Simulation summary

La3Ru2Ge3 in C2/m by PET-OMat-S (machine-learned potential) -> lowest optical phonon at the zone centre (negative if imaginary) 29.79 cm⁻¹
AsI6Li2Tl in R-3 by PBEsol -> lowest optical phonon at the zone centre (negative if imaginary) 33.63 cm⁻¹
NY3Zn in P4/mmm by SevenNet-0 (machine-learned potential) -> lowest optical phonon at the zone centre (negative if imaginary) 56.24 cm⁻¹
F6IrLi in R-3m by SevenNet-0 (machine-learned potential) -> lowest optical phonon at the zone centre (negative if imaginary) -239.9 cm⁻¹
Br6CsPSn in P312 by PET-OMat-S (machine-learned potential) -> lowest optical phonon at the zone centre (negative if imaginary) -72.46 cm⁻¹
Fe3Co4Ni5 in P4/mmm by MACE-MPA-0 (machine-learned potential) -> lowest optical phonon at the zone centre (negative if imaginary) 101.9 cm⁻¹
Fe3Ir2Ni6Pd in Pmm2 by MACE-MPA-0 (machine-learned potential) -> lowest optical phonon at the zone centre (negative if imaginary) 87.50 cm⁻¹
FeGaO8Ta2 in Cm by MACE-MPA-0 (machine-learned potential) -> lowest optical phonon at the zone centre (negative if imaginary) 74.76 cm⁻¹
AlC2Cr2Ta in P63/mmc by PBEsol -> lowest optical phonon at the zone centre (negative if imaginary) 50.36 cm⁻¹
ClCs6F3H2 in Cm by SevenNet-0 (machine-learned potential) -> lowest optical phonon at the zone centre (negative if imaginary) 21.40 cm⁻¹
ordered KIn0.5Ga0.5Sb in Cm by PET-MAD-S 1.6 (machine-learned potential) -> lowest optical phonon at the zone centre (negative if imaginary) 64.40 cm⁻¹
SiSn in P63mc, +3% biaxial strain in the (0001) plane by r2SCAN -> lowest optical phonon at the zone centre (negative if imaginary) 52.82 cm⁻¹
Ir2MgSc4 in R-3m by MACE-MPA-0 (machine-learned potential) -> lowest optical phonon at the zone centre (negative if imaginary) 68.85 cm⁻¹
Al4Ga2HgLa in P4/mmm by r2SCAN -> lowest optical phonon at the zone centre (negative if imaginary) 54.16 cm⁻¹
Cu5Ni2Pt in I4/mmm by HSE06 -> lowest optical phonon at the zone centre (negative if imaginary) 106.2 cm⁻¹
Al4CaMg in F-43m by PBEsol -> lowest optical phonon at the zone centre (negative if imaginary) 154.6 cm⁻¹
BiS3Y4 in I4/mmm by PBEsol -> lowest optical phonon at the zone centre (negative if imaginary) 54.56 cm⁻¹
Ta4MgC2As in P-6m2 by HSE06 -> lowest optical phonon at the zone centre (negative if imaginary) 69.60 cm⁻¹
Co6Ag2FeNi in Amm2 by PET-OMat-S (machine-learned potential) -> lowest optical phonon at the zone centre (negative if imaginary) 21.75 cm⁻¹
AlAs2Ga5P4 in Cm by PET-OMat-S (machine-learned potential) -> lowest optical phonon at the zone centre (negative if imaginary) 62.70 cm⁻¹
Al2As3Ga4P3 in Pm by GFN1-xTB (tight binding) -> lowest optical phonon at the zone centre (negative if imaginary) 49.84 cm⁻¹
Pd3Sb4Sr2Zr in P-4m2 by optPBE-vdW -> lowest optical phonon at the zone centre (negative if imaginary) 23.63 cm⁻¹
Pd5Cd in C2/m by PET-OMat-S (machine-learned potential) -> lowest optical phonon at the zone centre (negative if imaginary) 85.82 cm⁻¹
Al2FeHf2Ir2Mn in P-4m2 by r²SCAN+rVV10 (remark: doubtful) -> lowest optical phonon at the zone centre (negative if imaginary) 87.94 cm⁻¹